According to r2SCAN+rVV10, a (0001)-oriented surface of Pr2CF2 (space group P-3m1) (remark: 4f levels left out) has an ionization potential of 3.98 eV.

According to r2SCAN, the (311) surface of BaLa2O4 (space group Fd-3m) has an ionization potential of 3.42 eV.

According to r2SCAN+U, the (10-14) surface of KCrO2 (space group R-3m) has an ionization potential of 2.83 eV.

According to r2SCAN, a (100)-oriented surface of orthorhombic zinc germanium dinitride (space group Pna21) has an ionization potential of 5.61 eV.

According to r2SCAN, a (02-21)-oriented surface of strontium orthogermanate (space group P-3m1) has an ionization potential of 5.26 eV.

According to r2SCAN+rVV10, the (100) surface of LiSr4B3N6 (space group Im-3m) has an ionization potential of 2.10 eV.

According to r2SCAN+rVV10, a (0001)-oriented surface of zinc indium selenide (space group P-3m1) has an ionization potential of 4.91 eV.

According to r2SCAN+U, a (100)-oriented surface of KCrV2O7 (space group P2/c) has an ionization potential of 4.42 eV.

At the r2SCAN+rVV10 level, a (001)-oriented surface of YSb3S6 (space group P21/m) shows an ionization potential of 6.00 eV.

At the r2SCAN+rVV10 level, the (001) surface of BiAlTeCl4 (space group I-4) shows an ionization potential of 6.75 eV.

At the r2SCAN+rVV10 level, a (11-1)-oriented surface of SbNS2F6 (space group C2/m) shows an ionization potential of 8.44 eV.

According to r2SCAN+rVV10, a (010)-oriented surface of potassium trifluoromethanolate (space group P21/c) has an ionization potential of 7.66 eV.

At the r2SCAN level, the (110) surface of AuIn3O6 (space group P-1) shows an ionization potential of 6.53 eV.

According to r2SCAN, the (0001) surface of CdSb2O6 (space group P-31m) has an ionization potential of 7.30 eV.

At the r2SCAN+rVV10 level, the (110) surface of MgTe (space group F-43m) shows an ionization potential of 6.11 eV.

According to r2SCAN, a (001)-oriented surface of Ge2Te3 (space group C2) has an ionization potential of 5.33 eV.